Computed values

Within RPA@r2SCAN, As2La (#65) (remark: doubtful: it includes the strain energy of another functional's geometry) is found to have a formation energy per atom of -1.0 eV per atom.
Within r2SCAN meta-GGA, Fe4Si4U (#87) (remark: not the ground state; doubtful: it includes the strain energy of another functional's geometry) is found to have a formation energy per atom of -0.2 eV per atom.
Within vdW-DF-cx, Cl6Ge2Pb (#12) (remark: doubtful: it includes the strain energy of another functional's geometry) is found to have a formation energy per atom of -1.1 eV per atom.
Within MS-B86bl, CGaHf3 (#221) is found to have a formation energy per atom of -0.5 eV per atom.